PBEsol on HSE06 geometries gives N on C's site next to O on C's site in C in Fd-3m (charge 0, spin 1/2, about Cs symmetry, nucleus: C with 4 C at 1.53 to 1.55 Å, 2.33 Å from the atom with the most spin) a ¹³C isotropic hyperfine parameter a_iso of 26.7 MHz, a ¹³C anisotropic hyperfine parameter b (A∥ = a + 2b) of 2.78 MHz and a Voronoi atomic spin population ρ of 0.026 electrons.
DFT-HSE06 gives a palladium substitutional on silicon (PdSi) in 4H-SiC (4H polytype, charge -1, spin 3/2, on the hexagonal site of Si, about C3v symmetry, nucleus: C with 3 Si at 1.84 Å and 1 Pd at 2.08 Å, 2.08 Å from the atom with the most spin, mean of 3 alike) a ¹³C isotropic hyperfine parameter a_iso of 14.2 MHz, a ¹³C anisotropic hyperfine parameter b (A∥ = a + 2b) of 8.46 MHz, a Voronoi atomic spin population ρ of 0.320 electrons, a s-projected spin magnetization within the atom's PAW sphere of 0.011 electrons and a l = 1 component of the spin population in the atom's PAW sphere of 0.162 electrons.